Computed values

pristine MgO (100) facet, F atom (bonded to C; F-C 1.37 Å) of intact adsorbed hexafluorobutadiene, coverage 0.71 × 10¹⁴ cm⁻² / r²SCAN ΔSCF on r²SCAN+rVV10 geometries (remark: not checked against measurements; at best metastable, as a reacted form is lower) / F 1s XPS peak shift on the binding-energy scale (zero at F bonded to C in gas-phase C4F6, with its heavy neighbor 1.35 Å away) -2.78 eV / initial-state part of the F 1s shift (relative to F bonded to C in gaseous C4F6, 1.35 Å from its heavy neighbour) -1.71 eV / final-state (screening) part of the F 1s shift (relative to F bonded to C in gaseous C4F6, 1.35 Å from its heavy neighbour) -1.07 eV
bare In0.5Ga0.5As(110), F atom (bonded to 2 In of the surface) of reacted ClF3 (split into Cl (on As and In), F (on Ga), F (on In) and F (on Ga and In)), coverage 0.69 per nm² / r²SCAN ΔSCF on r²SCAN+rVV10 geometries (remark: not checked against measurements; the alloy is an ordered stand-in; other products may be lower) / core-level F 1s binding-energy shift relative to F bonded to Cl in gaseous ClF3, a mean over 3 such atoms -4.16 eV / initial-state part of the F 1s BE shift, referenced to F bonded to Cl in gaseous ClF3, mean over 3 such atoms -2.12 eV / final-state effect on the F 1s BE shift, referenced to F bonded to Cl in the gas-phase ClF3 molecule (average of 3 such atoms) -2.04 eV
clean Rh(111) surface, F atom (bonded to Ta; one of 3 alike) of intact adsorbed TaF5, coverage 1.01 × 10¹⁴ cm⁻² / RPBE ΔSCF on r²SCAN+rVV10 geometries (remark: not checked against measurements) / ΔEB(F 1s) + Φ(adsorbate-free surface), relative to the average over 5 F bonded to Ta in gaseous TaF5 -3.57 eV
Si0.5Ge0.5(100)-(2×1), with one H on each dimer atom, F atom (in F3S; bonded to S; F-S 1.75 Å; one of 2 alike) of reacted SF4 (split into F3S (on Ge) and F (on Si)), coverage 0.82 per nm² / HSE06 ΔSCF on r²SCAN+rVV10 geometries (remark: not checked against measurements; one random arrangement of the alloy; other products may be lower) / core-level F 1s binding-energy shift relative to F bonded to S in gaseous SF4, a mean over 4 such atoms -5.28 eV